First-principles data

When calcite-type chromium orthoborate is calculated with HSE06 hybrid DFT, the calculated least direct gap is 4.63 eV, the density is 4.27 g/cm³ and the energy above competing phases is -30 meV/atom.
We ran r2SCAN meta-GGA on orthorhombic ordered In0.75Ga0.25N (space group Pmc21) and found that its density is 6.78 g/cm³ and its cohesive energy is 3.87 eV/atom.
We ran r2SCAN meta-GGA on orthorhombic PtFe2B2 (0 1 0) (space group Cmmm) and found that its surface energy is 2.23 J/m2.
When hexagonal Pd2CaB (space group P6222) is calculated with r2SCAN meta-GGA, the density is 6.75 g/cm³, the energy above competing phases is 77 meV/atom, the cohesive energy is 4.69 eV/atom and the states at Fermi level is 0.49 per eV per atom.
When orthorhombic NiHfSi (1 0 1) (space group Pnma) is calculated with RPBE, the adsorption energy of C by RPBE is 1.92 eV.
When triclinic GaCd5Li7Ge3O16 (space group P1) is calculated with r2SCAN meta-GGA, the volume is 12.1 Å³/atom.
We ran r2SCAN meta-GGA on the (112) surface of Ca2NiHfO6 (space group P21/c) (no spin) and found that its surface energy is 1.79 J/m2.
We ran DFT (PBEsol) on TaNbC (space group P3m1) and found that its calculated band gap is 0.00 eV.
When monoclinic CoGeSe (0 0 1) (space group P21/c) (spin-unpolarized) is calculated with r2SCAN+rVV10, the surface energy is 1.20 J/m2.
When Sr3BeO4 (space group R-3c) is calculated with r2SCAN meta-GGA, the binding energy of a hydrogen-like donor is 63.9 meV, the orbital radius of a hydrogen-like donor is 9.2 Å and the static permittivity that screens a point charge is 12.5.
When rhombohedral ScAuO2 (space group R-3m) is calculated with r2SCAN meta-GGA, the shear modulus is 44 GPa and the Young's modulus is 121 GPa.
We ran r2SCAN+U+rVV10 on triclinic V2CuF12 (space group P-1) (remark: the magnetic order is undecided) and found that its net moment is 0.00 μB/atom.